Task: estimate the r2SCAN-D4//ωB97X-D3(BJ) result for the gas-phase dissociative ionization e⁻ + MoCl5(SMe) → MoCl4(SMe)⁺ (rearranged) + Cl + 2 e⁻ (remark: not checked against measurements).
Answer: E$_{th}$ (thermochemical, 0 K) 10.04 eV

Q: What does PBEsol + defect scattering theory give for Ar on Co's site in CoSi (P213) (remark: not checked against measurements; only the initial slope, as a whole at.% may add far less; may not be converged with the cell's size)?
A: The Δρ$_0$/c in the dilute limit is 1420 μΩ cm per at.%.

Q: What does DFT (PBEsol) give for Hg (P6/mmm) (r2SCAN-relaxed structure) (remark: the lattice has imaginary phonons at 295 K in one or more functionals)?
A: The Sharvin conductance per unit area through the (0001) plane is 0.231 ×10¹⁵ S/m², the Sharvin conductance per unit area through the (10-10) plane is 0.290 ×10¹⁵ S/m², the Sharvin conductance per unit area through the (11-20) plane is 0.289 ×10¹⁵ S/m² and the Sharvin conductance per unit area through the (10-11) plane is 0.253 ×10¹⁵ S/m².

Q: What does r2SCAN+rVV10 give for an inhibitor layer of (dimethylamino)dimethyl(octyl)silane (bound by SiMe2(nOct)(NMe2) + H* → SiC10H23* + C2H7N) on amorphous SiO$_2$ with a methylated surface, used as a model of SiOCH, having 2.8 Si-CH$_3$ and 1.4 OH per square nanometer (1.45 nm² of surface per supercell) (remark: this method missed its lab check on layers' densities and losses; one more molecule would fit; one patch of a glass that a learned potential made; the slab may have a lower form)?
A: The reaction energy per newly adsorbed molecule as the surface density rises from 0 to 0.7 molecules/nm² is -1.31 eV and the reaction energy per newly adsorbed molecule as the surface density rises from 0.7 to 1.4 molecules/nm² is -0.16 eV.